{"formula": "fergusonite-type neodymium tantalate", "xc": "r2SCAN", "formation energy per atom [eV per atom]": -3.50}
{"formula": "monoclinic AgBa12LaLu22O48", "sg": "Pm", "xc": "r2SCAN", "ρ [g/cm³]": 8.52, "energy above the convex hull of competing phases [meV per atom]": 61, "atomization energy per atom [eV per atom]": 6.54}
{"formula": "monoclinic Dy10O34Si9Ti(31-2) surface", "sg": "Cm", "xc": "r2SCAN", "remark": "may be polar", "specific surface energy [J/m^2]": 1.36}
{"formula": "La2Pd2Se", "sg": "P-3m1", "xc": "r2SCAN", "average volume per atom [Å³/atom]": 27.0}
{"formula": "GaAlAs2", "sg": "Pna21", "xc": "r2SCAN", "average volume per atom [Å³/atom]": 22.8}
{"formula": "monoclinic AsCoGe(011) surface", "sg": "P2_1/c", "xc": "r2SCAN", "specific surface energy [J/m^2]": 1.18}
{"formula": "cubic BaKO6SnTa", "sg": "F-43m", "xc": "r2SCAN", "electron band mass [m_0]": 0.40}
{"formula": "Pd2AuAl", "sg": "P4/mmm", "case": "(102) surface", "xc": "r2SCAN", "workfunction [eV]": 4.92}